First-principles data

| crystal | space group | case | method | remark | result |
|---|---|---|---|---|---|
| trigonal SrVZnF6 | P312, trigonal | - | vdW-DF-cx | - | electron band mass 0.64 mₑ |
| monoclinic In5AlAs3Sb3 | Pm, monoclinic | Cd_{In} (site 4 of 5), 1 of 10 replaced | PET-MAD-S 1.6 (machine-learned potential) | - | substitutional energy 0.6 eV |
| monoclinic Tl2RuCl2Br4 | C2/m, monoclinic | - | r2SCAN meta-GGA | - | magnetic moment 0.2 μB/atom |
| BaV2P2 | I4/mmm | Cr substituting for V, 1 in 10 | r2SCAN-L | - | electronic density of states near the Fermi level (within about 0.4 eV) 0.688 states/eV per atom |
| hexagonal NaBeSb | P63/mmc, hexagonal | Se_{Sb}, 1 of 8 replaced | MACE-MPA-0 (machine-learned potential) | - | substitutional energy -0.8 eV |
| Ag3PSe4 | Pmn21 | (100) surface, 15.7 Å film | DFT-LDA | - | ionization potential (IP) 5.5 eV |
| monoclinic Mg2ZnTe3 | Cc, monoclinic | - | PET-MAD-S 1.6 (machine-learned potential) | - | mean atomic volume 32 Å3/atom |
| FeAsO4 | C2 | neutral Fe vacancy, 24-atom cell | HSE06 hybrid DFT | doubtful | calculated width of the largest electronic gap close to E_F 2.487 eV |
| orthorhombic MgCu2SnSe4 | Pmn21, orthorhombic | - | PET-OMat-S (machine-learned potential) | - | G_VRH 19.76 GPa; E_Hill 52.69 GPa; Hill-averaged Poisson ratio 0.333; isotropic aggregate V_P 4.007 km/s; transverse sound velocity v_t of the polycrystalline aggregate 2.003 km/s; elastic-constant Debye temperature T_D 229.7 K |
| tetragonal MgAgSn | I4/mmm, tetragonal | (110)-oriented surface, 9.0-Å-thick slab | HSE06 hybrid DFT | doubtful: it includes the strain energy of another functional's geometry | surface formation energy 0.6 J m-2 |
| tetragonal K2CaMgAs2 | P-4m2, tetragonal | Se_{As}, 1 of 8 replaced | HSE06 hybrid DFT | doubtful: it includes the strain energy of another functional's geometry | substitutional energy -0.2 eV |
| V2MnNi3Ga2 | Pn-3m | - | r2SCAN meta-GGA | - | electronic density of states near the Fermi level (within about 0.4 eV) 0.775 states/eV per atom |
| hexagonal ScHfPd4Ga2 | P-6m2, hexagonal | neutral O_{i}, 32-atom cell, chemical potentials of the pure elements | HSE06 hybrid DFT | doubtful: it includes the strain energy of another functional's geometry | defect formation enthalpy ΔH_f -2.4 eV |
| tetragonal BaGeAs2 | I-42d, tetragonal | (110)-oriented surface, 7.9-Å-thick slab | GGA-PBEsol | - | surface formation energy 0.5 J m-2 |
| rhombohedral La5NS4 | R-3m, rhombohedral | (100)-oriented surface, 13.6-Å-thick slab | r2SCAN+D3(BJ) | - | surface formation energy 1.4 J m-2 |
| V2Pt3Zn | P4/mmm | (110) surface, 7.7 Å film | BEEF-vdW | - | electronic density of states near the Fermi level (within about 0.2 eV) 1.042 states/eV per atom |
| TiMnPtAl | F-43m | Ta substituting for Ti, 1 in 8 | r2SCAN+rVV10 | - | substitutional energy 1.4 eV |
| orthorhombic WCoGe | Pnma, orthorhombic | - | BLYP | - | calculated E_g 0.0 eV |
| triclinic Hf7ZrN8 | P-1, triclinic | neutral V_{Hf} (site 1 of 4), 32 atoms/cell | r2SCAN+D3(BJ)-ATM | - | electronic density of states near the Fermi level (within about 0.4 eV) 0.248 states/eV per atom |
| orthorhombic Au4ZnGe | Fddd, orthorhombic | - | HSE06 hybrid DFT | - | electronic density of states near the Fermi level (within about 0.4 eV) 0.306 states/eV per atom |
| tetragonal La3Cu2BiO8 | P4mm, tetragonal | Au_{Cu} (site 1 of 2), 1 of 4 replaced | r2SCAN+rVV10 | - | electronic density of states near the Fermi level (within about 0.4 eV) 0.106 states/eV per atom; total magnetization of the cell 0.394 μB; maximum atom-resolved spin moment 0.138 μB |
| tetragonal Hf3Si2 | P4/mbm, tetragonal | Ni_{Si}, 1 of 12 replaced | GGA-PBEsol | - | electronic density of states near the Fermi level (within about 0.4 eV) 0.716 states/eV per atom |
| CaY2In9 | P4/mmm | neutral O interstitial, 24-atom cell | HSEsol | - | electronic density of states near the Fermi level (within about 0.4 eV) 0.360 states/eV per atom |
| monoclinic Ti3Pt4Si4 | C2/m, monoclinic | neutral V_{Si} (next to 2 Pt, 1 Si and 6 Ti), 33-atom cell, chemical potentials of the pure elements | PET-OMAD-S (machine-learned potential) | - | defect formation enthalpy ΔH_f 2.7 eV |